Simulation summary

Within HSE06 hybrid DFT, H migration by the vacancy mechanism in NaH (rock-salt, charge +1) is found to have an energy barrier of the shortest elementary jump (3.39 Å) of 0.48 eV.